{"formula": "BeGeN2", "sg": "I-42d", "xc": "GGA-PBEsol", "low-frequency dielectric constant": 9}
{"formula": "SrBi2O4", "sg": "C2/m, No. 12", "case": "on the lattice of CaBi2O4", "xc": "r²SCAN", "low-frequency dielectric constant": 24}
{"formula": "ordered Sn0.5Si0.5HfO4", "sg": "Cmmm, No. 65", "xc": "GGA-PBEsol", "low-frequency dielectric constant": 19}
{"formula": "ordered Cs0.5K0.5H", "sg": "R3m, No. 160", "xc": "r²SCAN+D4", "low-frequency dielectric constant": 7}
{"formula": "Rb2SrCd2S4", "sg": "C2/m", "case": "-1% biaxial strain in the (001) plane", "xc": "GGA-PBEsol", "low-frequency dielectric constant": 10}
{"formula": "ordered In0.75Ga0.25Te0.25S0.75", "sg": "Pm, No. 6", "case": "+0.5% biaxial strain in the (001) plane", "xc": "GGA-PBEsol", "remark": "doubtful", "low-frequency dielectric constant": 24}
{"formula": "Cd2Zn4S2TeSe3", "sg": "C2, No. 5", "xc": "r²SCAN", "low-frequency dielectric constant": 10}
{"formula": "Cs2AgAs", "sg": "Cmcm, No. 63", "case": "+4.5% biaxial strain in the (001) plane", "xc": "r²SCAN", "low-frequency dielectric constant": 12}
{"formula": "LiZrPdAl", "sg": "F-43m, No. 216", "xc": "GGA-PBEsol", "remark": "doubtful", "low-frequency dielectric constant": 29}
{"formula": "Ca2AuO2Br", "sg": "R-3m, No. 166", "xc": "GGA-PBEsol", "low-frequency dielectric constant": 9}
{"formula": "vacancy-ordered double perovskite Cs2ZrBr6", "xc": "GGA-PBEsol", "low-frequency dielectric constant": 8}
{"formula": "α-PbBiVO5", "case": "-1% uniaxial strain along [001]", "xc": "r²SCAN", "low-frequency dielectric constant": 22}
{"formula": "Be2CuInTe4", "sg": "I-42m", "xc": "GGA-PBEsol", "remark": "doubtful", "low-frequency dielectric constant": 12}
{"formula": "Na2La4Ta2S11O", "sg": "P1, No. 1", "xc": "r²SCAN", "low-frequency dielectric constant": 27}
{"formula": "ordered MgSiP0.5Sb0.5As", "sg": "C2, No. 5", "case": "+3% biaxial strain in the (001) plane", "xc": "GGA-PBEsol", "remark": "doubtful", "low-frequency dielectric constant": 14}
{"formula": "NaLi2AsBr6", "sg": "R-3, No. 148", "xc": "r²SCAN+D3(BJ)-ATM", "low-frequency dielectric constant": 13}